First-principles data

Calculations on N28 Si13 Ti1 W7 (space group R3, #146) with DFT (r2SCAN) yield a bulk modulus of 106 GPa.

With r2SCAN+U+rVV10, we obtain for Ba2 F6 Ni1 (space group I4/mmm, #139) a bulk modulus of 73 GPa.

With DFT (r2SCAN), we obtain for N1 Ni3 (space group P6322, #182) a bulk modulus of 222 GPa.

Calculations on N6 Nb2 Ti3 (space group Cmmm, #65) with DFT (r2SCAN) yield a bulk modulus of 281 GPa.

Calculations on Mo1 N4 Ti2 (space group Cmmm, #65) with DFT (r2SCAN) yield a bulk modulus of 229 GPa.

Calculations on TeSe3O (space group P1) with r2SCAN+rVV10 yield a bulk modulus of 15 GPa.

With DFT (r2SCAN), we obtain for H5 K3 Zn1 (space group I4/mcm, #140) a bulk modulus of 18 GPa.

With r2SCAN+rVV10, we obtain for Ni1 Pt1 Sn2 Th2 (space group P-4m2, #115) a bulk modulus of 114 GPa.

With DFT (r2SCAN), we obtain for Al1 N1 Si3 (space group Cc, #9) a bulk modulus of 115 GPa.

Calculations on Mo1 Ni2 O15 V4 (space group C2/m, #12) with r2SCAN+U+rVV10 yield a bulk modulus of 82 GPa.

Calculations on H17 Mn4 O23 P9 (space group P1, #1) with r2SCAN+U+rVV10 yield a bulk modulus of 15 GPa.

Calculations on Mn1 Ru2 Sn1 (space group I4/mmm, #139) with DFT (r2SCAN) yield a bulk modulus of 201 GPa.